DFT-r2SCAN run on wurtzite zinc oxide (P63mc, hexagonal), substitutional Na on the Zn site paired with substitutional Ga on the Zn site, charge 0, C1 symmetry, atom: the defect's Na, with 4 O as neighbours (remark: the defect has a further local mode, which wasn't calculated) finished: Einstein frequency along the stiffest axis (all other atoms fixed) = 299 cm-1, single-atom vibrational frequency along the axis of intermediate stiffness with all other atoms frozen = 282 cm-1, lowest principal Einstein frequency of the atom with the rest of the lattice held fixed = 267 cm-1
r2SCAN molecular dynamics run on gallium phosphide (F-43m, cubic), primary knock-on gallium atom, 144-atom cell, T = 0 K, struck atom bound to 4 P atoms, initial momentum tilted about 3° from [110] and 38° from the direction of a bonding partner, Ga atom 3.9 Å forward along the recoil axis at a lateral offset of 0.2 Å (remark: not checked against measurements; from the kinematics of one head-on collision with a free atom) finished: kinematic threshold energy E_th of incident H ions for any lasting lattice damage = 244 eV, kinematic threshold energy E_th of incident He ions for any lasting lattice damage = 66.7 eV, kinematic threshold energy E_th of incident B ions for any lasting lattice damage = 29.5 eV, kinematic threshold energy E_th of incident F ions for any lasting lattice damage = 20.4 eV, kinematic threshold energy E_th of incident Ar ions for any lasting lattice damage = 14.8 eV, kinematic threshold energy E_th of incident As ions for any lasting lattice damage = 13.7 eV
DFT-r2SCAN run on amorphous In-Ga-Zn-O (In:Ga:Zn = 2:1:3), O atom (bonded to 1 Ga and 2 Zn; 2.94 Å from the defect) at interstitial H (charge -1; as H on metal; nearest metals Ga at 1.6 Å, Zn at 1.9 Å, Zn at 3.1 Å, In at 3.2 Å and In at 3.3 Å) (remark: such values missed their lab check; a learned potential made the glass; usually not the lowest form at this charge; includes a lasting rearrangement of the glass) finished: nuclear quadrupole coupling constant C_Q of ¹⁷O = 3.59 MHz, quadrupolar asymmetry parameter η_Q = 0.46
rev-vdW-DF2//r2SCAN+rVV10 run on (100) surface of HfF4 with one extra HfF4 unit, reaction Hf* + 4 F* + 2 H(Me2amd)(g) → HfF2(Me2amd)2(g) + 2 HF(g) (Me2amd = N,N'-dimethylacetamidinate) at the added Hf atom (originally bonded to 6 F), periodic surface cell, 1.52 nm² in area (remark: r2SCAN+rVV10 missed its lab check on which materials etch) finished: overall energy of reaction per atom etched = 2.10 eV